Computed values

ordered Cd$_{0.75}$Zn$_{0.25}$Se (space group R3m), pressurized to 4 GPa; PET-OMat-S+D3(BJ) (machine-learned potential); lowest optical phonon at the zone centre (negative if imaginary): 16.88 cm⁻¹
CaRuAl$_2$ (space group P4/mmm), in the unit cell of CaRuGa$_2$; SCAN; density of states within about 0.2 eV of the Fermi level: 0.341 states/eV per atom; mean Fermi velocity: 4.821 10⁵ m/s
NaMgP (space group F$\bar{4}$3m), in the unit cell of NaMgAs; hybrid DFT (HSE06); theoretical smallest direct gap: 1.938 eV
HgZn$_4$STe$_4$ (space group R3m); PET-MAD-S 1.6 (machine-learned potential); elastic constant C44: 19.91 GPa; Poisson's ratio (Hill average): 0.305; longitudinal speed of sound in a polycrystal: 3.581 km/s; transverse speed of sound in a polycrystal: 1.895 km/s; elastic Debye temperature: 207.8 K